GGA-PBEsol predicts that the Zn_{Al} defect (site 4 of 6) in Al3As2Sb (P1) (1 in 12) has a calculated width of the largest electronic gap close to EF of 0.643 eV and a calculated energy gap between occupied and unoccupied states of 0.000 eV.
Experimentally, undoped ZnSe0.5Te0.5 (alloy, F-43m) has a band gap of 2.12 eV. HSE06 predicts that the Br_{Te} defect (site 2 of 3) in Zn2SeTe (Cm) (1 in 9) has a calculated width of the largest electronic gap close to EF of 1.771 eV and a calculated energy gap between occupied and unoccupied states of 0.000 eV.